[r2SCAN+rVV10] bare RuAl (110) substrate, surface Al atom (bonded to 6 Ru and 3 Al, and to F of the adsorbate; level with the adsorbate-free surface's top heavy atom) beside reacted ClF3 (split into Cl (on Al and Ru), F (on Al and Ru) and 2 × F (on Al)), surface concentration Γ = 1.00 nm⁻² (remark: other products may be lower): shortest bond length Al-Ru = 2.51 Å, longest bond length Al-Ru = 2.78 Å, shortest bond length Al-Al = 2.84 Å, longest bond length Al-Al = 3.02 Å, bond length Al-F (to the adsorbate) = 1.76 Å